LDA on rescaled PBEsol geometries run on Pt (space group Fm3̄m, cubic), [011] step on the (100) surface, vicinal model: unreconstructed (7 1̄ 1), single-height steps, terrace width = 9.7 Å (remark: the same calculation in r2SCAN+rVV10 missed its lab check; not converged with the slab's thickness or the k-mesh) finished: formation energy per step-edge period = 48 meV, step formation energy β per unit length = 17.5 meV/Å
DFT (PBEsol) run on Co (space group P6₃/mmc, hexagonal), close-packed steps, alternately of type A and type B, between (0001) terraces, average of the two alternating single-layer steps on the unreconstructed stepped (0 1 1̄ 10) surface with 10.6 Å wide terraces (remark: the same calculation in r2SCAN+rVV10 missed its lab check) finished: formation energy per step-edge period = 478 meV, step formation energy β per unit length = 195.0 meV/Å